Crystal  Symmetry  System  Method  Remark  Result
Cu  Fm-3m  Zn-Cl pair (Zn on Cu's site and Cl on Cu's site), 108-site supercell, 5.13 Å apart, on lattice sites 5.05 Å apart, sharing 1 host neighbour  PBEsol on rescaled r²SCAN geometries  the same calculation in r2SCAN missed its lab check on indium's pairs in Cu and Ag  binding energy (positive for attraction) 0.010 eV
clean Ru(0001)  -  ordered monolayer of the amine C18H39N (R-NH2 → RNH2*, R = octadecyl), 3.97 molecules per nm², 1 per cell  optB88-vdW on rev-vdW-DF2 geometries  not checked against measurements  SAM formation energy per molecule vs the unfunctionalized surface and gas-phase precursor (negative if exothermic) -3.21 eV
O-deficient site (V_O) with 2 F added, close to the a-HfO2/a-SiO2 interface  -  2.7 Å into the amorphous HfO2 from interface 1  r2SCAN  one site in one model; a metastable level in HSE06; involves a charge at which the stack's own anions bond to each other; the same calculation in HSE06 missed its lab check  (+2/+1) charge transition level above the VBM of amorphous HfO2 1.38 eV
the gas-phase dissociative electron attachment e⁻ + Sb(tBu)Cl2 → SbCl2⁻ + tBu  -  -  ωB97M-V//ωB97X-D3(BJ)  not checked against measurements; a ground state's spin is unsure  Eth (thermochemical, 0 K) 0.36 eV
the reaction SiF4* → SiF3* + F* on Si-terminated IrSi(011) (axes b < a < c) precovered with 15.3 Si per nm²  -  1.57 nm² cell  RPBE//rev-vdW-DF2  not checked against measurements; the surface itself rearranges; the layer is metastable  reaction energy with each species adsorbed separately -1.17 eV
Ga and La co-doped wurtzite AlN (16.7% and 16.7% of cation sites, respectively)  -  stress-free, one quasi-random Al32Ga8La8N48 cell, uniform polarization reversal through the layered hexagonal structure  r2SCAN  the same calculation in r2SCAN+rVV10 missed its lab check; real films switch at far lower fields  intrinsic coercive field from the maximum slope of the switching path, forward 42.1 MV/cm; intrinsic coercive field from the maximum slope of the switching path, backward 38.3 MV/cm
atomic S on the Mo/Si-terminated tetragonal MoSi2(110) surface  -  1.9 S atoms/nm², most stable site  rev-vdW-DF2  -  max. host atom displacement 0.16 Å; host-lattice distortion energy E_dist 0.21 eV
c-boron nitride  -  C-on-B substitution paired with a C-on-N substitution, charge +1, spin 1/2, about Cs symmetry, nucleus: B with 3 N at 1.53 to 1.54 Å and 1 C at 1.72 Å, 1.72 Å from the atom with the most spin  HSE06  -  ¹¹B nuclear quadrupole coupling eQV_zz/h 0.95 MHz; quadrupole asymmetry parameter 0.26; ∫(ρ↑ − ρ↓) dV over the atom's Voronoi cell 0.099 electrons; spin-up minus spin-down s occupation in the atom's PAW sphere 0.004 electrons; l = 1 component of the spin population in the atom's PAW sphere 0.072 electrons
amorphous InGaO_x (In/Ga = 2/1)  -  O atom (bonded to 4 In at 2.12 to 2.25 Å), defect-free, quenched sample 3  r2SCAN  such values missed their lab check; a learned potential made the glass; the sign means little, as η is near 1  ¹⁷O QCC (C_Q) 2.70 MHz; η (EFG) 0.95
amorphous Nb2O5  -  one Kr atom, at one cell's lowest site, centred 2.6 Å from the nearest atom of the undisturbed glass, closest contact Kr to O 2.81 Å, at rest  r²SCAN+rVV10  a learned potential made the glass  highest harmonic frequency from the guest-only partial Hessian 140 cm^-1; 2nd highest harmonic normal-mode frequency of the gas species with the glass network fixed 100 cm^-1; 3rd highest harmonic vibrational wavenumber of the guest in the rigid glass 90 cm^-1
bare InAs(110)  -  reaction Si (adatom) + In (top layer) → Si (top layer) + In (adatom) (incorporation of an adatom), 1.57 nm² cell  rev-vdW-DF2//r²SCAN+rVV10  not checked against measurements  incorporation energy ΔE (exothermic negative) -1.23 eV
gallium(III) nitride (GaN)  -  Ta interstitial, charge +3, no free-carrier scattering, 1e20 defects/cm³, averaged over directions  r²SCAN + T-matrix and Boltzmann transport  this method missed its lab check on dopants that give free carriers; the defect's scattering is probably a little low  lattice thermal conductivity at 300 K with defect scattering from force-constant changes only (defect mass neglected) 54.0 W m⁻¹ K⁻¹
polar orthorhombic hafnia  No. 29  Sc-on-Hf substitution, charge +1, spin 1, about C1 symmetry, nucleus: Hf with 7 O at 2.02 to 2.25 Å, 2.25 Å from the atom with the most spin  DD-PBE0 on HSE06 geometries  a lower, rearranged state exists; the electron may be partly the host's own  ∫(ρ↑ − ρ↓) dV over the atom's Voronoi cell -0.012 electrons
Co(acac)3 adsorbed on Si-terminated CoSi2(111) precovered with 4.0 CH3 per nm²  -  1.49 nm² cell, acac: acetylacetonate  RPBE//rev-vdW-DF2  the same calculation in rev-vdW-DF2 missed its lab check on clean surfaces; it binds differently on the clean surface  adsorption energy difference from the bare surface (positive if weaker) -1.11 eV
Sb/W(110), single adatom at a close-packed step  -  -  r²SCAN+rVV10  this method missed its lab check on barriers; the slab's magnetism may be an artefact  diffusion barrier for hops on the terrace above the step 0.711 eV; hopping activation energy along the base of the step 0.557 eV; energy barrier for an adatom at the upper step edge to hop down to the lower terrace 0.817 eV; step-edge (Ehrlich–Schwoebel) barrier for interlayer hopping, descent saddle minus terrace saddle 0.387 eV; exchange barrier for interlayer transport down the step, measured from the upper-edge site 1.698 eV; ΔEES for the exchange mechanism, ETS(descent) − ETS(terrace) 1.269 eV
Be on Ni's site in amorphous Ni50Ta50  -  mean over sites  RPBE on r²SCAN geometries  the same calculation in r2SCAN missed its lab check; a learned potential made the glass; only 2 sites gave a value; sites were chosen for an easy hop of the host's atom  Ea(vacancy hop) − Ea(Ni self-hop), from barrier difference minus vacancy binding 0.29 eV
GaP (F-43m) at a substitutional Be doping level of 3.9×10²⁰ cm⁻³ (Ga-site dopant fraction x = 1.56%)  -  periodic array of neutral dopants, at the undoped r2SCAN lattice, no spin-orbit coupling  TASK on r²SCAN geometries  not checked against measurements  position of the L conduction-band minimum relative to Ec before doping 0.232 eV; doping-induced shift of the L valley relative to the conduction band edge -0.002 eV; CBM-referenced Gamma-valley energy of the dopant-free host 0.797 eV; doping-induced change in the conduction valley offset EΓ − Ec -0.008 eV
a regular C-C bond with added N near the interface of SiO2 on the polar faces of 4H-SiC (model 4)  -  1.1 Å into the 4H-SiC from interface 1, the Si face, (0001), of 4H-SiC against SiO2  HSE06  one site in one model; the passivant doesn't stay bonded at the defect; the defect moves or rebonds away from this site  net spin magnetic moment in charge state 0 1 μB; shortest bond length of the N atom, to Si, charge state 0 1.741 Å; IAO atomic charge of N for the defect in charge state 0 -1.08 e; largest atomic Hirshfeld spin population, on C, charge state 0 0.61 μB
amorphous In-Ga-Zn-O (In:Ga:Zn = 2:1:2)  -  O atom (of a hydroxyl; neighbours In at 2.16 Å (which has 5 O), In at 2.22 Å (5 O), Zn at 2.33 Å (5 O); H at 0.981 Å; 0.98 Å from the defect) at two interstitial H from a split H2 (charge 0; as one H on metal and a hydroxyl; the metals nearest to either H are Zn at 1.6 Å, In at 2.7 Å, In at 2.8 Å, Zn at 2.8 Å and In at 3.1 Å)  HSE06 ΔSCF on r²SCAN geometries  a learned potential made the glass  O 1s core-level binding energy shift relative to the O average in the defect-free film 1.34 eV
gas-phase protolysis Hf(N(CH3)2)4 + CH3OH → Hf(N(CH3)2)3(CH3O) + HN(CH3)2  -  -  PBE0-D3(BJ)//ωB97X-D3(BJ)  the same calculation in ωB97M-V missed its lab check on activation energies  ΔH‡(298 K) relative to separated reactants on the singlet surface -41.6 kJ mol⁻¹
SH/H-terminated Ge(100)-(2×1) (one of each per dimer, all SH on the same side of the dimer row)  -  gain peak (mostly the Ge-H stretch of GeH bonded to three Ge) in the infrared difference spectrum (after less before, reacting groups only, field normal to the surface, 20 cm-1 line width) of the step S-H* + MoO2Cl2 → S-MoO2Cl* + HCl, 1.3 nm² cell  r²SCAN+rVV10  not checked against measurements; the product may have lower forms  IR intensity gain per cell, expressed as a single line of equal peak height 8.7 km/mol
Ta/Ir(100), single adatom at a close-packed step  -  -  RPBE  -  adatom energy at the step bottom relative to the terrace -0.286 eV
amorphous GaZnO_x (Ga/Zn = 1/5)  -  Zn atom (bonded to 4 O; 3.47 Å from the defect) at an O vacancy holding one H (charge -1; as H on metal; the missing O was bonded to 1 Ga and 3 Zn; nearest metals Ga at 1.6 Å, Zn at 1.8 Å, Zn at 2.1 Å, Zn at 2.7 Å and Ga at 3.2 Å)  LAK on r²SCAN geometries  such values missed their lab check; a learned potential made the glass; metals trap two of the electrons, and in HSE06 such forms are almost never as stable as charge +1  C_Q (e²qQ/h) of ⁶⁷Zn -16.2 MHz
GeO2-covered Ge(001)  -  Ge atom (bonded to 1 F at 1.73 Å, 1 O at 1.74 Å and 2 Ge at 2.43 to 2.47 Å; bonded to the added F; 0.9 Å into the Ge from the interface) at a Ge dangling bond (backed by two Ge and one O) with added F (charge 0; 0.1 Å into the Ge from the interface) in a stack  r²SCAN ΔSCF on HSE06 geometries  atoms' shifts narrowly missed their lab check; one small model of the interface  ΔEB(Ge 2p) relative to the same atom in the defect-free system 0.54 eV